compound & functional & remark & bond length (mean) [Å] & formation energy per atom (E_form) [eV per atom] \\
\hline
glassy Si₀.₅B₀.₂₅K₀.₂₅O₁.₅ & r2SCAN+rVV10 & a learned potential made the glass & 2.061 & -2.76 \\
glassy BAlCaOxNy (B:Al:Ca = 50:36:14, O:N = 50:50) & r2SCAN+rVV10 & a learned potential made the glass & 1.804 & -2.00 \\